According to r2SCAN+rVV10 shifted to the HSE06 gap, triclinic Br<sub>6</sub>PdSe<sub>2</sub> (space group P-1) has a refractive index at 589 nm (at 20° from a) of 2.35, a refractive index at 589 nm (nearly perpendicular to the ab plane) of 2.81 and a refractive index at 589 nm (at 17° from b) of 3.05.

At the r2SCAN+U level, double perovskite NiO<sub>6</sub>Sr<sub>2</sub>Te (space group C2/m) shows an electron density of states mass of 0.41 m_e, an effective density of conduction states at 300 K of 6.5e+18 per cm³, a distance to the next conduction band of its spin of 0.61 eV, a hole mass of 1.8 m_e, a hole density of states mass of 3.2 m_e and an effective density of valence states at 300 K of 1.4e+20 per cm³.